- (110)-oriented W₆C₅ surface (C2/m), 13.1 Å film: r²SCAN computed band-gap energy 0.00 eV
- K₄HgAsP (R3m): LDA (VWN) computed band-gap energy 0.74 eV
- Hf2Al3 (Fdd2), (100) surface, 4.7 Å film: LDA computed band-gap energy 0.00 eV
- In₂AlSb₂As (P3m1): PBE+D3(BJ) computed band-gap energy 0.00 eV
- (0001)-oriented β-Si₃N₄ surface, 5.8 Å film: HSE06 computed band-gap energy 3.66 eV [measured: bulk Si3N4 (amorphous): band gap = 5.0 eV (stoichiometric)]
- Zn₅S₂Te₃ (R3m): r²SCAN computed band-gap energy 0.79 eV
- WMoS₃Te (Pmn2₁): HSE06@PBE computed band-gap energy 1.08 eV
- 2H-PbI2 (P-3m1), sheet, 2 layers: HSE06@PBE computed band-gap energy 3.08 eV [measured: bulk PbI2 (P-3m1): band gap = 2.34 eV (298 K)]